First-principles data

Crystal	Space group	Case	Method	Remark	Result
PtPdSi2(010) slab	P21/m	3.6 Å thick	GGA-PBE	-	mean distance to the closest neighbouring atom 2.432 Å; slab thickness between the outermost nuclei 2.619 Å; closest atom–atom distance 2.420 Å
SbBr3	C2/m	nanosheet, 1-layer	PBE+D3(BJ)	-	mean distance to the closest neighbouring atom 2.829 Å; out-of-plane distance between the outermost atoms 3.302 Å; a-axis lattice constant 6.991 Å
MnFe5(100) slab	C2/m	13.6 Å thick	GGA-PBEsol	-	mean distance to the closest neighbouring atom 2.365 Å; slab thickness between the outermost nuclei 12.30 Å; closest atom–atom distance 2.291 Å
Cu3Al(010) slab	P21/m	8.1 Å thick	GGA-PBEsol	-	mean distance to the closest neighbouring atom 2.448 Å; slab thickness between the outermost nuclei 6.995 Å; closest atom–atom distance 2.411 Å
SiO2	-	thin (110)-oriented layer, ≈9 Å thick, O → S substitution at the outermost O sites	GGA-PBEsol	-	mean distance to the closest neighbouring atom 1.805 Å; out-of-plane distance between the outermost atoms 9.513 Å; nearest-neighbor distance between a substituted site and the rest of the film 2.121 Å
Sb4Se3Te3	Pm	sheet, 2 layers	PBE+D3(BJ)	-	mean distance to the closest neighbouring atom 2.915 Å; out-of-plane distance between the outermost atoms 17.02 Å; average interlayer spacing 9.747 Å
FePd	P63/mmc	(10-10) surface, 9.3 Å film	GGA-PBEsol	-	mean distance to the closest neighbouring atom 2.545 Å; slab thickness between the outermost nuclei 7.861 Å; closest atom–atom distance 2.445 Å
Pb3GeSn2(010) slab	Imm2	13.9 Å thick	GGA-PBEsol	-	mean distance to the closest neighbouring atom 2.795 Å; slab thickness between the outermost nuclei 12.32 Å; closest atom–atom distance 2.705 Å
RhSi(010) slab	P21/c	4.6 Å thick	GGA-PBE	-	mean distance to the closest neighbouring atom 2.352 Å; slab thickness between the outermost nuclei 2.465 Å; closest atom–atom distance 2.352 Å
PbSnSb2(11-20) slab	P-6m2	10.3 Å thick	DFT-LDA	-	mean distance to the closest neighbouring atom 2.923 Å; slab thickness between the outermost nuclei 8.298 Å; closest atom–atom distance 2.870 Å
TaInS2(11-20) slab	P-6m2	10.0 Å thick	GGA-PBE	-	mean distance to the closest neighbouring atom 2.550 Å; slab thickness between the outermost nuclei 8.546 Å; closest atom–atom distance 2.342 Å
Sr2ZnWO6(010) slab	P21/c	8.5 Å thick	GGA-PBE	-	mean distance to the closest neighbouring atom 1.994 Å; slab thickness between the outermost nuclei 8.092 Å; closest atom–atom distance 1.792 Å
YRh2Ge2(100) slab	I4/mmm	8.2 Å thick	r2SCAN meta-GGA	-	mean distance to the closest neighbouring atom 2.532 Å; slab thickness between the outermost nuclei 6.502 Å; closest atom–atom distance 2.397 Å
CrMoCN	P3m1	(11-20) surface, 8.4 Å film	GGA-PBE	doubtful	mean distance to the closest neighbouring atom 1.988 Å; slab thickness between the outermost nuclei 6.944 Å; closest atom–atom distance 1.859 Å
YCuAsP(100) slab	P4/nmm	7.6 Å thick	GGA-PBEsol	-	mean distance to the closest neighbouring atom 2.464 Å; slab thickness between the outermost nuclei 6.013 Å; closest atom–atom distance 2.215 Å
CuTaS3(001) slab	Pnma	17.5 Å thick	GGA-PBEsol	-	mean distance to the closest neighbouring atom 2.266 Å; slab thickness between the outermost nuclei 15.49 Å; closest atom–atom distance 2.244 Å
MnNiSe2	R3m	sheet, 2 layers	rev-vdW-DF2	-	mean distance to the closest neighbouring atom 2.361 Å; out-of-plane distance between the outermost atoms 9.563 Å; average interlayer spacing 6.244 Å
anti-CdCl2-type Cs2O(11-20) slab	R-3m	10.3 Å thick	r2SCAN meta-GGA	-	mean distance to the closest neighbouring atom 2.710 Å; slab thickness between the outermost nuclei 8.696 Å; closest atom–atom distance 2.602 Å
Ni2InSb(100) slab	Pmn21	5.7 Å thick	GGA-PBEsol	-	mean distance to the closest neighbouring atom 2.528 Å; slab thickness between the outermost nuclei 4.243 Å; closest atom–atom distance 2.477 Å
D019 Ti3Ga	P63/mmc	(0001) surface, 20.7 Å film	r2SCAN meta-GGA	-	mean distance to the closest neighbouring atom 2.783 Å; slab thickness between the outermost nuclei 18.45 Å; closest atom–atom distance 2.772 Å
LiIn	Pm-3m	(110) surface, 18.9 Å film	r2SCAN meta-GGA	-	mean distance to the closest neighbouring atom 2.962 Å; slab thickness between the outermost nuclei 18.11 Å; closest atom–atom distance 2.956 Å
PdNiSi2(100) slab	Pmn21	10.2 Å thick	GGA-PBEsol	-	mean distance to the closest neighbouring atom 2.296 Å; slab thickness between the outermost nuclei 8.382 Å; closest atom–atom distance 2.201 Å
scheelite-type ZrSiO4(001) slab	-	8.0 Å thick	GGA-PBE	-	mean distance to the closest neighbouring atom 1.743 Å; slab thickness between the outermost nuclei 7.024 Å; closest atom–atom distance 1.667 Å
Mn2Co(001) slab	Fmmm	18.0 Å thick	GGA-PBEsol	-	mean distance to the closest neighbouring atom 2.383 Å; slab thickness between the outermost nuclei 16.01 Å; closest atom–atom distance 2.374 Å